Calculated properties

At the r2SCAN level, LiTaWO6 [P-421m] shows a net magnetization of 0.00 μ_B/atom.

According to r2SCAN, Mo2N [P63/mmc] has a net magnetization of 0.00 μ_B/atom.

According to r2SCAN, YNiH3 [Pm-3m] has a net magnetization of 0.00 μ_B/atom.

According to r2SCAN, N2Nd2S2Ti [Fmm2] (remark: 4f moments left out) has a net magnetization of 0.00 μ_B/atom.

According to r2SCAN+rVV10, AgI4Sb [Imma] has a net magnetization of 0.00 μ_B/atom.

According to r2SCAN, H2Tc [P63mc] has a net magnetization of 0.00 μ_B/atom.

At the r2SCAN+rVV10 level, CCl2Dy2 [P-3m1] (remark: 4f moments left out) shows a net magnetization of 0.00 μ_B/atom.

According to r2SCAN, ZrGe [Cmcm] has a net magnetization of 0.00 μ_B/atom.

According to r2SCAN, SeSn [C2/m] has a net magnetization of 0.00 μ_B/atom.

At the HSE06 level, Sr3GaN3 [P63/m] shows a net magnetization of 0.00 μ_B/atom.

According to r2SCAN, ordered Cd0.5Zn0.5CO3 [R-3] has a net magnetization of 0.00 μ_B/atom.

At the PBEsol level, Li2MgCl4 [Cmc21] shows a net magnetization of 0.00 μ_B/atom.

At the r2SCAN+D4 level, NbBO4 [I41/amd] shows a net magnetization of 0.00 μ_B/atom.

According to r2SCAN, Co3RhP8 [P1] has a net magnetization of 0.00 μ_B/atom.

According to HSE06, SrS3 [P-421m] has a net magnetization of 0.00 μ_B/atom.

At the r2SCAN level, BrCaN6Rb [Cmmm] shows a net magnetization of 0.00 μ_B/atom.

At the r2SCAN level, Ca3Cd3PdPt2 [P-62m] shows a net magnetization of 0.00 μ_B/atom.

At the r2SCAN+rVV10 level, Ge2Li2Te3 [R-3m] shows a net magnetization of 0.00 μ_B/atom.

At the r2SCAN level, CCaO3 [P21/m] shows a net magnetization of 0.00 μ_B/atom.

According to PBEsol, Be2Li2O3 [C2/m] has a net magnetization of 0.00 μ_B/atom.

According to r2SCAN, CaY2H4O2 [P-3m1] has a net magnetization of 0.00 μ_B/atom.

According to r2SCAN, BiLiRh [F-43m] has a net magnetization of 0.00 μ_B/atom.

At the r2SCAN+rVV10 level, AsK2Li [Cmcm] shows a net magnetization of 0.00 μ_B/atom.

At the r2SCAN level, K5BiMoO4 [P-1] shows a net magnetization of 0.00 μ_B/atom.